Crystal, Space group, System, Functional, Remark, Surface energy γ [J m-2]
Rb₂CuBr₅, "I4mm, No. 107", (213)-oriented surface, r²SCAN+rVV10, may be polar, 0.22